{"compound": "densified amorphous SiO2", "system": "reaction Si-O + HCl → Si-Cl + H-O of one molecule with one Si-O bond, at one 1.64 Å bond picked for a low transition state, with the attacked Si bonded to 4 O, and the leaving O to 2 Si at an angle of 133° to the bond", "method": "PBE0-D3(BJ) on r2SCAN+rVV10 geometries", "remark": "barely checked against measurements; the glass is a bond-switching model; probably about 0.2 eV too low, to judge by coupled cluster on molecules; a higher saddle may lie on the way", "ΔE‡ (relative to the separated gas molecule and glass) [eV]": 0.68, "activation energy Ea from the lowest-energy pre-reaction state at the bond [eV]": 0.62}
{"compound": "WO3 glass", "system": "reaction W-O + HCl → W-Cl + H-O of one molecule with one W-O bond, scission of a representative 1.93 Å bond, with 6 O around the attacked tungsten and 2 W subtending 109° at the leaving oxygen", "method": "r2SCAN on r2SCAN+rVV10 geometries", "remark": "barely checked against measurements; a learned potential made the glass; its cells are open ones, with large voids; probably about 0.2 eV too low, to judge by coupled cluster on molecules; the search is unsure in glasses with a metal; the attacked bond doesn't fully break", "ΔE‡ (relative to the separated gas molecule and glass) [eV]": 0.81, "activation energy Ea from the lowest-energy pre-reaction state at the bond [eV]": 1.04}
{"compound": "Si30B8O72 model of borosilicate glass with four B for every 15 Si", "system": "reaction B-O + H2 → B-H + H-O of one molecule with one B-O bond, mean from a sample of 3 typical bonds", "method": "rev-vdW-DF2 on r2SCAN+rVV10 geometries", "remark": "barely checked against measurements; the glass is a bond-switching model; probably about 0.2 eV too low, to judge by coupled cluster on molecules; at some sites the attacked bond doesn't fully break", "ΔE‡ (relative to the separated gas molecule and glass) [eV]": 2.02, "activation energy Ea from the lowest-energy pre-reaction state at the bond [eV]": 1.92}
{"compound": "amorphous SiBCN with 8% H (modelled as Si28B24N54C8H10)", "system": "reaction Si-C + CH3OH → Si-OCH3 + H-C of one molecule with one Si-C bond, at one 1.9 Å bond picked as typical, with the attacked Si bonded to 2 N and 2 C, and the leaving C to 2 B and 2 Si at angles of 95°, 115° and 130° to the bond", "method": "rev-vdW-DF2 on r2SCAN+rVV10 geometries", "remark": "barely checked against measurements; the glass is a bond-switching model; other bonds change too; this glass's gap and easiest reactions may be those of defects; probably about 0.2 eV too low, to judge by coupled cluster on molecules; the attacked bond doesn't fully break", "ΔE‡ (relative to the separated gas molecule and glass) [eV]": 3.15}
{"compound": "Si42C10O64 model of amorphous silicon oxycarbide containing 9 at.% carbon and no hydrogen", "system": "reaction Si-O + H2S → Si-SH + H-O of one molecule with one Si-O bond, scission of a representative 1.63 Å bond, with 4 O around the attacked silicon and 2 Si subtending 134° at the leaving oxygen", "method": "PBE0-D3(BJ) on r2SCAN+rVV10 geometries", "remark": "barely checked against measurements; the glass is a bond-switching model; probably about 0.2 eV too low, to judge by coupled cluster on molecules", "ΔE‡ (relative to the separated gas molecule and glass) [eV]": 2.39, "activation energy Ea from the lowest-energy pre-reaction state at the bond [eV]": 2.91}
{"compound": "OH/NH-terminated β-Si3N4(0001) (6.0 OH/nm², 6.0 NH/nm²)", "system": "etch step (*N)SiF3 + HF(g) + HF(g) → *NH + HF(g) + SiF4(g) (HF breaking the last Si-N back bond, with a second HF as the proton's relay; once the site has reacted with 2 HF), lateral cell size: 1.50 nm²", "method": "r2SCAN+rVV10", "remark": "this method missed its lab check on barriers; the surface is metastable, as it has a lower form", "transition-state energy relative to the separated reactants [eV]": 0.24}
{"compound": "HfAl2O5 glass", "system": "reaction Al-O + H2 → Al-H + H-O of one molecule with one Al-O bond, breaking one 1.66 Å bond, chosen for its low saddle-point energy, between an attacked Al with 4 O ligands and a leaving O linking 2 Al at an angle of 139°", "method": "r2SCAN+rVV10", "remark": "barely checked against measurements; a learned potential made the glass; other bonds change too; probably about 0.2 eV too low, to judge by coupled cluster on molecules; the search is unsure in glasses with a metal; the attacked bond doesn't fully break", "ΔE‡ (relative to the separated gas molecule and glass) [eV]": 1.29, "activation energy Ea from the lowest-energy pre-reaction state at the bond [eV]": 0.77}
{"compound": "amorphous C96H54 (a-C:H, [H] = 36 at.%)", "system": "reaction C-C + HBr → C-Br + H-C of one molecule with one C-C bond, at one 1.58 Å bond picked for a low transition state, with the attacked C bonded to 1 H and 2 C, and the leaving C to 4 C at angles of 91°, 113° and 133° to the bond", "method": "PBE0-D3(BJ) on r2SCAN+rVV10 geometries", "remark": "barely checked against measurements; the glass is a bond-switching model; probably about 0.2 eV too low, to judge by coupled cluster on molecules; the highest of 2 saddles", "ΔE‡ (relative to the separated gas molecule and glass) [eV]": 0.35, "activation energy Ea from the lowest-energy pre-reaction state at the bond [eV]": 0.87}
{"compound": "amorphous GeSe2", "system": "reaction Se-Se + HBr → Se-Br + H-Se of one molecule with one Se-Se bond, lowest found in a search over such bonds", "method": "r2SCAN+rVV10", "remark": "barely checked against measurements; a learned potential made the glass; probably about 0.2 eV too low, to judge by coupled cluster on molecules", "ΔE‡ (relative to the separated gas molecule and glass) [eV]": 0.67}
{"compound": "SiOCN glass (H atomic fraction 11%, model stoichiometry Si40O40N18C10H14)", "system": "reaction Si-C + CH3OH → Si-OCH3 + H-C of one molecule with one Si-C bond, for one 1.98 Å Si–C bond giving a low transition state and a low product, where the attacked Si has 2 O, 1 N and 1 C nearest neighbours and the leaving C has 2 H and 2 Si at 97°, 109° and 140° to the bond", "method": "rev-vdW-DF2 on r2SCAN+rVV10 geometries", "remark": "barely checked against measurements; the glass is a bond-switching model; probably about 0.2 eV too low, to judge by coupled cluster on molecules", "ΔE‡ (relative to the separated gas molecule and glass) [eV]": 0.69, "activation energy Ea from the lowest-energy pre-reaction state at the bond [eV]": 0.18}
{"compound": "silicon-rich amorphous SiN:H containing 13 at.% hydrogen (modeled as Si52N56H16)", "system": "reaction Si-H + H2 → Si-H + H2 of one molecule with one Si-H bond, typical bond, 1.49 Å, Si bonded to 1 H, 1 N, 2 Si, leaving H bonded to 1 Si", "method": "r2SCAN on r2SCAN+rVV10 geometries", "remark": "barely checked against measurements; the glass is a bond-switching model; other bonds change too; probably about 0.2 eV too low, to judge by coupled cluster on molecules", "ΔE‡ (relative to the separated gas molecule and glass) [eV]": 2.62, "activation energy Ea from the lowest-energy pre-reaction state at the bond [eV]": 2.09}
{"compound": "amorphous HfSiO4", "system": "reaction Hf-O + CH3OH → Hf-OCH3 + H-O of one molecule with one Hf-O bond, at one 1.87 Å bond picked for a low product, with the attacked Hf bonded to 6 O, and the leaving O to 2 Hf at an angle of 149° to the bond", "method": "r2SCAN on r2SCAN+rVV10 geometries", "remark": "barely checked against measurements; a learned potential made the glass; other bonds change too; probably about 0.2 eV too low, to judge by coupled cluster on molecules; the search is unsure in glasses with a metal; the attacked bond doesn't fully break", "ΔE‡ (relative to the separated gas molecule and glass) [eV]": 0.33, "activation energy Ea from the lowest-energy pre-reaction state at the bond [eV]": 0.35}